| Crystal | Symmetry | Case | Method | Remark | Result |
|---|---|---|---|---|---|
| CuInGeSe4 | I-4 | F on Se's site | r²SCAN+rVV10 with HSE06 band edges | - | transition level above valence band (+1/-1) 0.94 eV; transition level below conduction band (+1/-1) 0.79 eV |
| ScPSe3S | P-1 | Se vacancy, site 2i at 0.12 0.54 0.79 | r²SCAN+rVV10 with HSE06 band edges | further charges may be stable | transition level above valence band (+2/+1) 0.16 eV; transition level below conduction band (+2/+1) 1.84 eV; transition level above valence band (+1/0) 0.55 eV; transition level below conduction band (+1/0) 1.45 eV |
| rhombohedral SrGa2As2O7 | R32 | F incorporated on the O sublattice (F(O)), 3b site (0, 0, 0.5) | DFT-HSE06 | The perfect crystal gains by a distortion that a defect or a carrier set off in another calculation, so it is probably unstable at 0 K, and these numbers are for the undistorted form | transition level above valence band (+1/-1) 3.40 eV; transition level below conduction band (+1/-1) 1.98 eV |
| Cu2TiSe3 | C2/m | N on Se's site, site 4i at 0.09 0 0.84 | r²SCAN with HSE06 band edges | - | transition level above valence band (0/-1) 0.03 eV; transition level below conduction band (0/-1) 0.81 eV |
| monoclinic Nd(SO4)(OH) (neodymium sulfate hydroxide) | P21/c | missing O atom (V(O)), 4e site (0.3, 0.67, 0.44) | DFT-HSE06 | 4f levels left out | transition level above valence band (+2/0) 2.78 eV; transition level below conduction band (+2/0) 4.60 eV; transition level above valence band (0/-1) 6.63 eV; transition level below conduction band (0/-1) 0.76 eV |
| chalcopyrite copper aluminium ditelluride | - | interstitial Te (Te(i)) | r²SCAN+rVV10 with HSE06 band edges | - | transition level above valence band (+1/0) 0.08 eV; transition level below conduction band (+1/0) 2.18 eV; transition level above valence band (0/-1) 1.49 eV; transition level below conduction band (0/-1) 0.77 eV; transition level above valence band (-1/-2) 1.86 eV; transition level below conduction band (-1/-2) 0.40 eV |
| sapphire (aluminum(III) oxide) | - | C–La defect pair (C(Al)–La(Al)) | PBE0 | C_Al–La_Al(-4) has rearranged away from the named sites; the host may rearrange around C_Al–La_Al(-4); C_Al–La_Al(-4) may not be converged; C_Al–La_Al(-5) can rearrange into a lower defect; C_Al–La_Al(-5) has rearranged away from the named sites; the host may rearrange around C_Al–La_Al(-5); C_Al–La_Al(-5) may not be converged | transition level above valence band (-4/-5) 7.14 eV |
| monoclinic ordered CdSiAs0.5P1.5 | C2 | In incorporated on the Cd sublattice (In(Cd)) | DFT-HSE06 | - | transition level above valence band (+1/0) 1.88 eV; transition level below conduction band (+1/0) 0.03 eV |
| orthorhombic CaSc2S4 | Pnma | missing S atom (V(S)), Wyckoff position 4c at (0.47, 0.25, 0.28) | r²SCAN with HSE06 band edges | further charges may be stable | transition level above valence band (+2/+1) 2.17 eV; transition level below conduction band (+2/+1) 0.10 eV |
| alpha-silver gallate | - | Mg incorporated on the Ga sublattice (Mg(Ga)) | DFT-HSE06 | - | transition level above valence band (0/-1) 0.09 eV; transition level below conduction band (0/-1) 1.93 eV |
| tetragonal ordered Cd0.25Zn0.75Se | P-4m2 | Al incorporated on the Zn sublattice (Al(Zn)), 2f position, fractional coordinates 0.5, 0.5, 0.26 | r²SCAN+rVV10 with HSE06 band edges | - | transition level above valence band (+1/0) 2.09 eV; transition level below conduction band (+1/0) 0.02 eV |
| monoclinic SrSi7N10 | Pc | N on the Si site (N(Si)), crystallographic site 2a located at 0.65, 0.38, 0.28 | r²SCAN with HSE06 band edges | further charges may be stable | transition level above valence band (+1/0) 1.32 eV; transition level below conduction band (+1/0) 4.00 eV; transition level above valence band (0/-1) 2.63 eV; transition level below conduction band (0/-1) 2.69 eV; transition level above valence band (-1/-2) 3.17 eV; transition level below conduction band (-1/-2) 2.16 eV |